r2SCAN meta-GGA predicts that GaCo$_3$Ge$_2$ [P6/mmm] has a bulk modulus of 146 GPa.